Simulation summary

## Pt (111) (Fm-3m) on a Cs2O (0001) (R-3m) substrate
r2SCAN+rVV10 results
shortest distance across: 3.41 Å
interface dipole: 4.19 eV

## orthorhombic BaTe2O6 (space group Cmcm, orthorhombic)
r2SCAN meta-GGA results
magnetic moment: 0.00 μB per atom

## As (0001) (R-3m) on a TaAs2 (20-1) (C2/m) substrate
r2SCAN+rVV10 results
work of separation: 0.760 J/m²
shortest distance across: 2.64 Å
contact potential: -0.639 eV

## I4/mmm Ba4Sb2O(101) on P42/mnm TiO2(101)
r2SCAN+rVV10 results
work of separation: 1.31 J/m²
shortest distance across: 1.81 Å
interface dipole: -2.46 eV

## AlInP2 (100) (P-4m2) [zincblende (110)] on top of BaSnO3 (100) (Pm-3m), coincidence cell 4
r2SCAN+rVV10 with HSE06 band edges results
valence offset (film less substrate): 1.71 eV
conduction offset (film less substrate): 1.31 eV

## ZnTe (110) (F-43m) on an Y3Al5O12 (110) (Ia-3d) substrate
r2SCAN+rVV10 results
shortest distance across: 1.93 Å

## PbSe (110) (Fm-3m) on top of ScPdSb (110) (F-43m)
r2SCAN+rVV10 with HSE06 band edges results
valence offset (film less substrate): -0.997 eV
conduction offset (film less substrate): -1.09 eV

## TaMoN (001) (P4/nmm) on a CdS (110) (F-43m) substrate, coincidence cell 2
r2SCAN+rVV10 results
remark: this method failed a lab check: work of separation
work of separation: 0.914 J/m²

## amorphous SiO2/HfO2 with a mixed-oxide dipole layer (75% Lu, 25% La)
r2SCAN meta-GGA results
remark: a learned potential made the glass
threshold shift: -0.294 V
added thickness: 2.60 Å

## tetragonal ordered Cu3Ta0.5Nb0.5Te4 (space group P-4m2, tetragonal)
r2SCAN meta-GGA results
density: 6.57 g/cm³
energy above competing phases: 0 meV/atom
cohesive energy: 3.84 eV/atom

## Ge/GaAs1−xPx (x = 0.375) grown on Ge(110)
HSE06 with spin–orbit coupling results
remark: this method failed a lab check: barrier for electrons
electron barrier from the first layer into the second: 0.135 eV

## Cu (100) (Fm-3m) on a SrCO3 (101) (Pnma) substrate
r2SCAN+rVV10 results
remark: this method failed a lab check: work of separation
work of separation: 0.638 J/m²

## InxGa1−xAs (x = 0.9375)/InP grown on AlAs0.3125Sb0.6875(001)
HSE06 with spin–orbit coupling results
electron barrier from the first layer into the second: 0.469 eV
hole barrier from the first layer into the second: 0.358 eV
computed first layer's gap: 0.327 eV
computed second layer's gap: 1.15 eV

## Fm-3m Au(100) on Fm-3m PbSe(100), fit 2
r2SCAN+rVV10 results
shortest distance across: 2.71 Å
interface dipole: 0.904 eV

## Im-3m Nb(110) on P2/c YTaO4(010)
r2SCAN+rVV10 results
shortest distance across: 2.16 Å
interface dipole: 0.438 eV

## SrCaGe (100) (Pnma) on a Ba5Ta4O15 (0001) (P-3m1) substrate
r2SCAN+rVV10 results
work of separation: 1.11 J/m²
shortest distance across: 2.39 Å
interface dipole: 0.644 eV